DFT results

Ta-doped β-Ga2O3 (C2/m, 4.17% of Ga sites substituted, 1.6×10²¹ cm⁻³), periodic supercell, dopant charge state q = 0, site next to 6 O, undoped r2SCAN cell parameters, site point group m, SOC not included by HSE06 on r2SCAN geometries (remark: not checked against measurements) -> Ω_cell × rms electron–dopant matrix element M_kk′ for k and k′ 0.67 Å⁻¹ apart at 1.21 eV from the band edge 19 eV Å³
the transition state of the gas-phase silylation Mo(CH2CHCH2)4 + Si2H6 → Mo(CH2CHCH2)3(SiH3) + SiH3CH2CHCH2, singlet path by ωB97X-D3(BJ) -> Mayer bond order of the longer additional C-Si bond between the two reactants 0.18, total Hirshfeld charge of the reactant 1 fragment 0.24 e
O2 adsorbed on bare rutile GeO2(110), coverage 0.93 per nm², intact by RPBE-D3//r2SCAN+rVV10 (remark: not checked against measurements; depends on the slab's thickness) -> binding energy to the surface (negative if bound) -0.13 eV
diamond cubic Si [Fd-3m], nearest-neighbor Ga(Si)–Ni(i) pair, charge 0, spin 1/2, about Cs symmetry, nucleus: Ga with 4 Si at 2.36 to 2.55 Å and 1 Ni at 2.37 Å, part of the defect, 2.37 Å from the atom with the most spin by r2SCAN on HSE06 geometries (remark: the isotropic part lacks core polarization; in a test radical the isotropic part was over 25% off the all-electron value) -> isotropic hf interaction constant a of ⁶⁹Ga -3.88 MHz, anisotropic part (A∥ − a_iso)/2 of the ⁶⁹Ga hyperfine interaction 33.0 MHz
cleavage of the In–P bond by H2SO4 in water for the In(OH)2(H2O)-PH2 cluster model of InP, with 3 extra waters treated explicitly, 1 mol L⁻¹ preassembled etchant, metal first coordinates the incoming group by r2SCAN-D4/SMD//B3LYP-D4 (remark: this method missed its lab check; includes the metal's uptake of water; the metal may hold too few waters) -> G_rel of the first TS (H transfer) at 25 °C, referenced to the free reactants -28.5 kJ mol⁻¹, Gibbs energy of I1 relative to the free reactants, with the bond whole and no new non-water group on the metal, at 25 °C -61.6 kJ mol⁻¹, Gibbs energy at 25 °C of the second transition state, where the indium–oxygen bond forms, referenced to infinitely separated reactants -24.5 kJ mol⁻¹, Gibbs free energy of TS3 (In-P bond cleavage) relative to the separated reactants at 25 °C -42.5 kJ mol⁻¹
CCCHCHCO* dissociation into CHCHCC* and CO* on Rh(100) by harmonic transition-state theory on r2SCAN+rVV10//rev-vdW-DF2 (remark: the same calculation in rev-vdW-DF2 missed its lab check on barriers) -> log10 of the forward rate constant in s⁻¹ at 200 °C 7.1, log10 of the forward rate constant in s⁻¹ at 300 °C 8.4, log10 of the forward rate constant in s⁻¹ at 400 °C 9.2, log10 of the reverse rate coefficient in s⁻¹ per surface site at 300 °C, for unit coverages of the reacting species 2.6
monoclinic HfO2 [P2_1/c], nearest-neighbor C(O)–Mg(Hf) pair, charge -2, on the O site with 3 Hf at 2.04 to 2.14 Å, atom: Hf with 6 O at 2.13 to 2.19 Å and 1 C at 2.15 Å, 2.1 Å from the defect by r²SCAN -> net Bader charge on Hf in the ground state 2.46 e, Bader charge difference Δq of Hf (defective minus pristine crystal) -0.19 e
pristine AlN(10-10), surface Al atom (bonded to 3 N, and to N of the adsorbate; level with the adsorbate-free surface's top heavy atom) beside reacted SiH3(NMe2) (split into C2H8NSi (on Al and N) and H (on Al)), at a coverage of 1.08/nm² by PBEsol ΔSCF on r2SCAN+rVV10 geometries (remark: its lab check passed, but had no case like this; its calibration, in a metal, may not carry over; other products may be lower) -> E_B(Al 2p3/2) (adsorbate-free surface E_vac = 0, calibrated to one experimental line) 77.70 eV
amorphous multicomponent oxide with In, Ga and Zn cations in a mole ratio of 3:1:1, In atom (bonded to 5 O; to 6 O without the defect; 2.99 Å from the defect) at interstitial H (charge -1; as a hydroxyl; nearest metals Zn at 2.3 Å, In at 2.5 Å, Zn at 2.5 Å, In at 2.7 Å and In at 3.0 Å) by r²SCAN (remark: such values missed their lab check, which had only other elements; a learned potential made the glass; metals trap two of the electrons, and in HSE06 such forms are almost never as stable as charge +1) -> quadrupole coupling constant C_Q of ¹¹⁵In 187 MHz, electric field gradient asymmetry parameter 0.42
W [Im-3m], ruthenium atoms randomly occupying tungsten lattice sites, 12.0 defects per 100 lattice sites by LDA on PBEsol geometries -> g(E_F), electronic density of states per atom at the Fermi level 0.73 states/(eV atom)
the gas-phase dissociative ionization e⁻ + Ge(Me-amd)2 → Ge(Me-amd) + Me-amd⁺ (rearranged) + 2 e⁻, Me-amd: N,N'-dimethylacetamidinato by r2SCAN-D4//ωB97X-D3(BJ) (remark: not checked against measurements) -> thermodynamic threshold (T = 0 K) 11.10 eV
vacancy on the Si site near the SiO2-on-4H-SiC(1-100) interface, 5.6 Å into the 4H-SiC from interface 2, at a site bonded to 4 C, Fermi level at the VBM of 4H-SiC, against Si by r²SCAN (remark: one site in one model; the defect moves or rebonds away from this site; not checked against measurements) -> defect formation energy E_f for q = +2 4.77 eV, defect formation energy E_f for q = +1 5.67 eV, defect formation energy E_f for q = 0 7.34 eV
trigonal LiNbO3, point defect K(i) by r²SCAN (remark: a lower state may be missing; the guest may have taken a host atom's site) -> number of unpaired electrons per defect of charge +1 0.0
C substituting for Si at the metastable form of the coincidence interface of Si-terminated NiSi2(111) with N-terminated TiN(111), areal solute density 1/0.88 nm⁻², commensurate 7:12 surface cells, θ = 10.9°, ε(TiN) = -2.8%, -2.8% by r²SCAN (remark: not checked against measurements; an idealized interface, with no sites tried inside the TiN; the clean interface may be only metastable; the conductor would break within itself first; the fracture surfaces are metastable) -> free-surface segregation energy from its most stable form, off the lattice sites beside an empty Si site, in bulk NiSi2 (negative if bound) (solute on the NiSi2 fracture surface) -1.60 eV
gas-phase dissociation SbCl3(thf) → SbCl2(thf) + Cl, thf: tetrahydrofuran by B2GP-PLYP-D3(BJ)//ωB97X-D3(BJ) (remark: not checked against measurements) -> dissociation energy at 0 K 3.40 eV
hydroxylated anatase TiO2(001), with 4.7 terminal OH per nm², C atom (bonded to 2 H and 2 C; one of 2 alike) of intact adsorbed BuNH2, coverage 0.78 per nm² by r2SCAN ΔSCF on r2SCAN+rVV10 geometries (remark: not checked against measurements; the real surface's full reconstruction is left out; at best metastable, as a reacted form is lower) -> core-level C 1s binding-energy shift (relative to C bonded to 2 H and 2 C in gaseous BuNH2, a mean over 2 such atoms) -0.03 eV, initial-state part of the C 1s shift (relative to C bonded to 2 H and 2 C in gaseous BuNH2, a mean over 2 such atoms) 0.85 eV, final-state (screening) part of the C 1s shift (relative to C bonded to 2 H and 2 C in gaseous BuNH2, a mean over 2 such atoms) -0.88 eV
amorphous multicomponent oxide with In, Ga and Zn cations in a mole ratio of 1:1:2, O atom (neighbours Zn at 1.98 Å (which has 4 O), Zn at 2.07 Å (4 O), In at 2.14 Å (6 O), In at 2.24 Å (5 O)), pristine, quenched model 6, 1 eV broadening, energies calibrated against the measured ZnO peak by r2SCAN with half a core hole (remark: not checked against measurements; a learned potential made the glass) -> O K-edge absorption intensity at the top of peak 1 of 3 (as a cross section) 0.86 Mb, σ_abs at O K-edge peak 2 of 3 1.09 Mb, absolute height of the 3rd of 3 oxygen K-edge absorption peaks 0.47 Mb
Al(C2H5)3(ads) → Al(C2H5)2(ads) + C2H5(ads) on the Al-terminated (100) surface of RuAl at a CO precoverage of 7.4 nm⁻², 1.07 nm² surface supercell by optB88-vdW//rev-vdW-DF2 (remark: the same calculation in rev-vdW-DF2 missed its lab check on clean surfaces' barriers; the barrier may be too high, as the path starts above the reactants' lowest state; the surface itself rearranges; the layer rearranges into a higher form than its reference, and a lower one may exist; an earlier saddle may be higher; it binds differently on the clean surface) -> change in transition-state energy from the clean surface, with both energies relative to the gas 0.37 eV
free-standing 1T-PtSe2 monolayer with an B interstitial inside the layer by r2SCAN+rVV10 -> stable defect charge q (E_F = midgap) 0.00 e
amorphous multicomponent oxide with In, Ga and Zn cations in a mole ratio of 1:2:1, O atom (of a hydroxyl; neighbours Ga at 1.89 Å (which has 5 O), Ga at 2.05 Å (5 O); H at 1.001 Å; 1.0 Å from the defect) at interstitial H (charge +1; as a hydroxyl; nearest metals Ga at 2.4 Å, Ga at 2.4 Å, Zn at 2.6 Å, Zn at 2.7 Å and In at 2.8 Å) by LAK with a full core hole on r2SCAN geometries (remark: such values missed their lab check; a learned potential made the glass) -> O K-edge absorption onset shift relative to the same atom without the defect 1.96 eV, defect-induced shift of the same atom's O K-edge absorption centroid 1.14 eV
amorphous Ga-Zn mixed oxide with a molar Ga-to-Zn ratio of 1:5, Ga atom (bonded to 4 O; 3.83 Å from the defect) at interstitial H (charge +1; as a hydroxyl; nearest metals Zn at 2.4 Å, Zn at 2.5 Å, Zn at 2.6 Å, Zn at 2.8 Å and Zn at 2.8 Å) by r²SCAN (remark: not checked against measurements; a learned potential made the glass; without the cell's charged background, about 0.2 eV higher per unit of positive charge; with the core hole its sign may differ) -> initial-state Ga 1s binding energy relative to the average for gallium in the defect-free film 0.06 eV, change in the atom's initial-state Ga 1s binding energy on introducing the defect -0.01 eV
adlayer of acac on Ir(100), 1.19 nm² cell, acac: acetylacetonate by RPBE//rev-vdW-DF2 (remark: not checked against measurements) -> adsorbate formation energy, averaged over all adsorbates at 0.8/nm², with respect to CH4(g), H2O(g) and H2(g) 6.08 eV, adsorbate formation energy, averaged over all adsorbates at 1.7/nm², with respect to CH4(g), H2O(g) and H2(g) 6.04 eV, adsorbate formation energy, averaged over all adsorbates at 2.5/nm², with respect to CH4(g), H2O(g) and H2(g) 6.59 eV, adsorbate formation energy, averaged over all adsorbates at 3.4/nm², with respect to CH4(g), H2O(g) and H2(g) 6.97 eV, adsorbate formation energy, averaged over all adsorbates at 5.0/nm², with respect to CH4(g), H2O(g) and H2(g) 7.69 eV
N2O* dissociation to NO* + N* on C2H5/Ru(0001) with 4.9 C2H5 species/nm², 1.02 nm² surface supercell by optB88-vdW//rev-vdW-DF2 (remark: the same calculation in rev-vdW-DF2 missed its lab check on clean surfaces' barriers; the layer has a lower arrangement that the search missed; the layer rearranges into a higher form than its reference, and a lower one may exist; the search may have missed a lower arrangement of the layer) -> transition-state energy relative to the adsorbed reactant 0.07 eV, reverse barrier height, E_b,rev, from products at infinite separation on the surface 2.28 eV, change in transition-state energy from the clean surface, with both energies relative to the gas -0.05 eV
cubic Y2O3, point defect Cu(Y), charge +2, spin 1, on the Y site with 6 O at a mean 2.28 Å, about C1 symmetry, nucleus: O with 1 Cu at 1.88 Å and 3 Y at 2.29 to 2.40 Å, 3.05 Å from the atom with the most spin by r2SCAN on HSE06 geometries (remark: a lower, rearranged state exists) -> eQV_zz/h at the ¹⁷O nucleus -7.00 MHz, Voronoi spin population of the atom 0.025 electrons
adsorbate-free θ-phase TaN(0001) with Ta as the top layer, ordered monolayer of the phosphonic acid C12H27O3P (R-PO(OH)2 → RPO3H* + ½ H2, R = dodecyl), 4.48 molecules per square nanometre, with 1 in the computational cell by r2SCAN+rVV10 on rev-vdW-DF2 geometries (remark: not checked against measurements; the uncoated surface has a lower, rebuilt form) -> grafting energy per molecule from the vapour onto the ungrafted surface (favourable when negative) -4.27 eV
SiO2/Si(001) stack, Si atom (bonded to 4 Si at 2.34 to 2.37 Å; 4.4 Å from the defect's centre; 2.4 Å into the Si from the interface) at P on Si's site with added H (charge 0; 3.2 Å into the Si from the interface) in a stack by HSE06 (remark: one small model of the interface) -> ground-state intrinsic atomic orbital (IAO) charge on the silicon atom -0.17 e
amorphous multicomponent oxide with In, Ga and Zn cations in a mole ratio of 2:1:3, O atom (bonded to 2 In and 2 Zn; 2.98 Å from the defect) at an O vacancy (charge 0; the missing O was bonded to 2 In and 1 Zn; nearest metals In at 2.0 Å, Zn at 2.3 Å, In at 2.6 Å, Zn at 2.6 Å and In at 3.0 Å) by LAK on r2SCAN geometries (remark: such values missed their lab check; a learned potential made the glass; it may ionize in a larger cell) -> NQCC C_Q for ¹⁷O 3.24 MHz
the aqueous cleavage of the Si-Si bond of SiF3-SiH2SiH3 (a cluster model of silicon) by OH⁻, 3 further explicit waters, etchant at 1 mol/L, associative path by PBE0-D3(BJ)/SMD//B3LYP-D4 (remark: this method missed its lab check) -> Gibbs free energy of the reactant complex relative to the separated reactants at 25 °C 40.5 kJ mol⁻¹, G(first intermediate, adduct) − G(separated reactants) at 25 °C 14.5 kJ mol⁻¹, Gibbs free energy of the second intermediate (adduct) relative to the separated reactants at 25 °C -65.8 kJ mol⁻¹, relative Gibbs energy of transition state 3 (separated reactants = 0), Si–Si bond cleavage, 25 °C -3.4 kJ mol⁻¹, G(Int3) − G(separated reactants) at 25 °C (Int3: bond cleaved, new group on the centre) -21.8 kJ mol⁻¹, G(TS4) − G(separated reactants) at 25 °C (TS4 involving 2 H transfers) -19.4 kJ mol⁻¹
adsorbate-free (100) surface of Si0.5Ge0.5 with p(2×2)-ordered tilted dimers, O atom (bonded to O, and to Ge of the surface) of intact adsorbed O2, at a coverage of 0.82/nm² by r2SCAN on r2SCAN+rVV10 geometries (remark: one random arrangement of the alloy; at best metastable, as a reacted form is lower; less sure, as electrons probably drifted into a level that the hole pulls down) -> Bader charge on O in the core-hole state, including the charge of the hole -0.36 e, ΔN_Bader of the adsorbate (core-hole state minus ground state, overestimates charge transfer) 0.58
amorphous multicomponent oxide with In, Ga and Zn cations in a mole ratio of 2:3:1, O atom (bonded to 3 In; to 3 In and 1 Zn without the defect; 3.38 Å from the defect) at an O vacancy with one H 2.9 Å away (charge -1; as H on metal; the missing O was bonded to 2 In and 2 Ga; the metals nearest to the vacant site are Zn at 0.9 Å, In at 2.2 Å, In at 2.4 Å, Ga at 2.6 Å and Zn at 3.4 Å) by r²SCAN (remark: not checked against measurements; a learned potential made the glass; metals trap two of the electrons, and in HSE06 such forms are almost never as stable as charge +1; without the cell's charged background, about 0.2 eV higher per unit of positive charge; with the core hole its sign may differ) -> initial-state O 1s binding energy relative to the average for oxygen in the defect-free film -0.19 eV, change in the atom's initial-state O 1s binding energy on introducing the defect -0.68 eV
isolated Hf adatom at the A-type step (square microfacet) of Pt(111) by transition-state theory on r2SCAN+rVV10 with PBEsol's prefactor (remark: this method missed its lab check on barriers; the adatom is metastable, as it's lower once it enters or rearranges the surface; the slab's magnetism may be an artefact) -> hop frequency per pathway for crossing the descending step at 25 °C 1.6e-07 s⁻¹, hop frequency per pathway for crossing the descending step at 100 °C 0.0011 s⁻¹, hop frequency per pathway for crossing the descending step at 250 °C 26 s⁻¹, hop frequency per pathway for crossing the descending step at 400 °C 7100 s⁻¹
amorphous In-Ga mixed oxide with a molar In-to-Ga ratio of 2:1, H atom (neighbours Ga at 1.66 Å (which has 3 O), In at 2.03 Å (5 O); nearest O at 2.50 and 2.59 Å) at an O vacancy holding one H (charge +1; as H on metal; the missing O was bonded to 2 In and 1 Ga; nearest metals Ga at 1.9 Å, In at 2.1 Å, In at 2.4 Å, Ga at 3.0 Å and In at 3.1 Å) by r²SCAN (remark: such values missed their lab check, which had only other elements; a learned potential made the glass) -> ²H quadrupole coupling C_Q (eQV_zz/h) 0.055 MHz, electric field gradient asymmetry parameter 0.46